First-principles data

A sheet of TiZrTaSe6 (space group R3) (1 layer) was studied in vdW-DF-cx, where its E<sub>vac</sub> − E<sub>F</sub> equals 5.14 eV.

Within r2SCAN+SOC, CsCaSbBr6 (space group P312) is found to have an electron effective mass m* of 1.46 m0.

monoclinic Fe<sub>3</sub>Co<sub>2</sub>Pt<sub>4</sub> (space group C2/m, no. 12) was studied in BEEF-vdW, where its density of electronic states g(E) within roughly 0.2 eV on either side of the Fermi level equals 0.724 states/eV per atom, its spin polarization around the Fermi energy equals -48.12 % and its maximum local spin moment equals 2.985 μB.

InGaAl4As6 (space group Pm) was studied in AK13, where its theoretical largest gap near E<sub>F</sub> equals 2.019 eV and its theoretical energy of the lowest unoccupied state relative to the highest occupied state equals 2.019 eV.